{"compound": "gas-phase oxidative addition NbCp(CO)3 + CH3OH → NbH(CH3O)Cp(CO)3", "method": "transition-state theory with Eckart tunneling on PBE0-D3(BJ)//ωB97X-D3(BJ)", "remark": "the same calculation in ωB97M-V missed its lab check on rates; may be far slower at low pressure", "base-10 logarithm of the limiting high-pressure rate constant k∞ in cm³ molecule⁻¹ s⁻¹ at 100 °C": -19.3, "base-10 logarithm of the limiting high-pressure rate constant k∞ in cm³ molecule⁻¹ s⁻¹ at 200 °C": -18.4, "base-10 logarithm of the limiting high-pressure rate constant k∞ in cm³ molecule⁻¹ s⁻¹ at 300 °C": -17.7, "base-10 logarithm of the limiting high-pressure rate constant k∞ in cm³ molecule⁻¹ s⁻¹ at 400 °C": -17.2}